compound & symmetry & case & method & result \\
\hline
RaWN3 & C2/m & - & r²SCAN shifted to the HSE06 gap & refractive index n (λ → ∞) 2.72; high-frequency dielectric constant 7.42; n(589 nm) 3.32; long-wavelength birefringence 0.694; birefringence at 589 nm 1.358; direct absorption onset at α = 1 μm⁻¹ 2.16 eV \\
Ca3Ni2P3 & Cmcm & - & r²SCAN & ε2^inter(3 eV) 8.4; ε2^inter(5 eV) 6.5 \\
ordered LaMg0.8Zn0.2 & P4/mmm & - & r²SCAN & magnetic moment per atom 0.00 μB per atom \\
K3PuSb2Te6 & C2/m & - & r²SCAN+rVV10 & calculated minimum direct band gap 0.97 eV \\
PdPtF6 & R-3 & - & r²SCAN & valence band edge splitting ΔEv between spin channels 0.22 eV; opposite-spin conduction band edge above the CBM 0.90 eV \\
6H-BaRuO3 & P63/mmc & - & r²SCAN & reflectance at a wavelength of 450 nm 18 %; reflectance at a wavelength of 550 nm 16 %; reflectance at a wavelength of 633 nm 10 %; reflectance at a wavelength of 650 nm 10 % \\
AlCrIrO6 & P4_2nm & - & r²SCAN+U & largest sphere-integrated spin magnetic moment 2.09 μB; energy of the lowest competing magnetic order relative to the lowest altermagnetic order -75 meV per magnetic atom \\
LaNiIrSnP & P4/nmm & - & r²SCAN & calculated band gap with SOC 0.00 eV \\
AgPd2Te3 & P-3m1 & - & r²SCAN & average net Bader charge per Ag atom 0.25 e; average net Bader charge per Pd atom -0.19 e; average net Bader charge per Te atom 0.04 e \\
YTiC2 & P63/mmc & - & r²SCAN & product of resistivity and electron mean free path along the least favourable axis 21.1 ×10⁻¹⁶ Ω m² \\
K3Sr2TcO6 & C2/m & - & r²SCAN & hole effective mass along the a axis 2.8 m_0 \\
LaCuSi2 & Cmcm & - & r²SCAN & average net Bader charge per La atom 1.45 e; average net Bader charge per Cu atom -0.27 e; average net Bader charge per Si atom -0.59 e \\
Er2Co7B3 & P6/mmm & - & r²SCAN & volume 11.3 Å^3/atom \\
CsNaBiF6 & P-31c & - & r²SCAN shifted to the HSE06 gap & ordinary refractive index at 589 nm 1.51; c-axis refractive index at 589 nm 1.50 \\
Ce5AgSn3 & P6_3/mcm & - & r²SCAN & product of resistivity and electron mean free path along the least favourable axis 107 ×10⁻¹⁶ Ω m²; transport spin polarization 67 % \\
Ti3TaRh & C2/m & - & r²SCAN & average QTAIM atomic volume of Ti 11.9 Å^3; average QTAIM atomic volume of Ta 23.4 Å^3; average QTAIM atomic volume of Rh 21.8 Å^3 \\
Mn12P5 & I4/m & - & r²SCAN & saturation magnetization 0.26 T; P(EF) -20 % \\
AuSb & P6_3/mmc & 121Sb Mössbauer effect & r²SCAN & δ(Sb) relative to InSb -3.17 mm/s; nuclear quadrupole coupling constant of antimony 0.45 mm/s; principal EFG component Vzz at the Sb site -1.04 ×10²¹ V/m²; (Vxx − Vyy)/Vzz at the Sb site 0.00 \\
CaTi2O5 & C2 & - & HSE & calculated bandgap 3.61 eV \\
AgCuHgSnS4 & I-4 & - & r²SCAN & fraction of incident sunlight absorbed by an opaque specimen 73 %; light transmittance τv of a 10 nm layer 62 %; hyperbolic spectral bandwidth Δ(ħω) 0.00 eV; mean ε2 over 800–2500 nm (interband only, no Drude term) 3.3 \\
ordered Hg0.2Cd0.8Se & P3m1 & - & r²SCAN+rVV10 shifted to the HSE06 gap & refractive index n (λ → ∞) 2.63; high-frequency dielectric constant 6.93; n(589 nm) 2.71; long-wavelength birefringence 0.037; birefringence at 589 nm 0.022; direct absorption onset at α = 1 μm⁻¹ 0.98 eV \\
Sc5SbTe4 & Immm & - & r²SCAN+rVV10 & Sc 3d orbital occupancy per atom 2.0; occupied Sc 3d band center relative to the Fermi level -2.83 eV; Sb 5s orbital occupancy per atom 1.6; occupied Sb 5s band center relative to the Fermi level -10.22 eV; Sb 5p orbital occupancy per atom 4.1; occupied Sb 5p band center relative to the Fermi level -3.23 eV \\
Li3IBr2 & Imm2 & - & HSE & calculated minimum direct band gap 5.35 eV; calculated band gap with SOC 5.16 eV; calculated min. direct gap (incl. SOC) 5.16 eV \\
YAu2ZnGa & I-4m2 & - & r²SCAN & Drude plasma frequency 6.29 eV; RMS Fermi velocity 8.27 ×10⁵ m/s; ρ0λ product 10.7 ×10⁻¹⁶ Ω m²; lowest Drude plasma frequency 5.20 eV; ωp,max 6.77 eV; ρ × λ (best axis) 9.27 ×10⁻¹⁶ Ω m² \\
C14H17NO2S3 & P-1 & - & r²SCAN+rVV10 shifted to the HSE06 gap & direct absorption onset at α = 1 μm⁻¹ 3.84 eV; calculated energy difference ΔE (absorption onset minus band gap) 0.06 eV; direct absorption onset at α = 10 μm⁻¹ 4.05 eV; coefficient of direct absorption for 589 nm light 0.00 per μm; ideal solar cell efficiency η (thickness L = 0.5 μm, direct absorption) 0.1 % \\
SrZnGe2O6 & C2/c & - & r²SCAN shifted to the HSE06 gap & refractive index n (λ → ∞) 1.72; high-frequency dielectric constant 2.94; n(589 nm) 1.74; long-wavelength birefringence 0.043; birefringence at 589 nm 0.044; reciprocal dispersive power 44 \\
AgCuZnSiTe4 & I-4 & - & GW (G₀W₀@r²SCAN) & QP renormalization factor Z_VBM 0.73; quasi-particle pole strength at the conduction band bottom 0.75 \\
Ti2NiGa & P4/mmm & - & r²SCAN & g(EF) 0.52 per eV per atom \\
Yb3ScO6 & R-3 & - & r²SCAN & formation energy relative to the convex hull 12 meV atom⁻¹; E_coh per atom 6.27 eV per atom; mass density 8.11 g/cm3; ΔEf with SOC -3.591 eV per atom \\
Ce3AmV4O16 & P-4m2 & - & HSE & calculated bandgap 1.81 eV \\
MgMoPt2 & P4/mmm & - & r²SCAN & Mo 4d orbital occupancy per atom 5.2; occupied Mo 4d band center relative to the Fermi level -3.00 eV; Pt 5d orbital occupancy per atom 9.0; occupied Pt 5d band center relative to the Fermi level -4.07 eV \\
Mn2NiGaN & P4/mmm & - & r²SCAN & volume 11.7 Å^3/atom \\